Calculated properties

Formula, System, Theory, Remark, C_Q (e²qQ/h) of ¹⁷O [MHz]
low-density a-InGaZnO4 (ρ = 4.75 g/cm³), "O atom (bonded to 2 In and 2 Zn; to 1 In and 2 Zn without the defect; 2.78 Å from the defect) at an O vacancy holding one H (charge -1; as H on metal; the missing O was bonded to 3 In; nearest metals In at 2.0 Å, In at 2.6 Å, In at 2.9 Å, Zn at 3.1 Å and In at 3.6 Å)", HSE06 on r²SCAN geometries, "such values missed their lab check; a learned potential made the glass; metals trap two of the electrons, and in HSE06 such forms are almost never as stable as charge +1; the sign means little, as η is near 1", 1.74